Simulation summary

| Compound | Case | Theory | Remark | Peak cross-section of the O K-edge absorption (1st of 4 peaks) [Mb] | Peak cross-section of the O K-edge absorption (2nd of 4 peaks) [Mb] | Peak cross-section of the O K-edge absorption (3rd of 4 peaks) [Mb] | Peak cross-section of the O K-edge absorption (4th of 4 peaks) [Mb] |
|---|---|---|---|---|---|---|---|
| amorphous InGaZnO4 (cooled at 3 K/ps) | O atom (neighbours Ga at 1.80 Å (which has 4 O), Zn at 1.92 Å (4 O), In at 2.09 Å (6 O)), defect-free, quenched sample 2, 1 eV broadening, energy scale calibrated to ZnO's measured peak | r2SCAN with a full core hole | not checked against measurements; a learned potential made the glass | 0.89 | 0.86 | 0.97 | 0.44 |